DFT results

r²SCAN predicts that YMn2Ga2C in P4/mmm (-3% uniaxial strain along [100], other dimensions held) has a N(E) within ~0.2 eV of E_F of 0.372 states/eV per atom, a near-E_F spin polarization of 35.95 %, a largest on-site spin moment of 2.806 μB, an energy difference ΔE with respect to the unstrained lattice of 10.89 meV/atom and a uniaxial stress (tension positive) of -7.989 GPa.
rev-vdW-DF2 gives ScAlBi2O6 in Cm an electron effective mass of 0.92 m0.
HSE predicts that Pb3Si in Pmma has a cell volume per atom of 35 Å³ per atom.
HLE16 predicts that Ga2AlBP4 in Amm2 has an average ε_∞ of 8.332 and a long-wavelength refractive index n_∞ averaged over polarisation directions of 2.887.